Calculated properties

- ordered CdSe0.8Te0.2 [I-4], (100) face, slab thickness = 19.5 Å: HSE06 IP 6.1 eV
- Ga6Te3SeS2 [Cm], sheet, 1 layer: HSE12s (remark: doubtful) IP 5.7 eV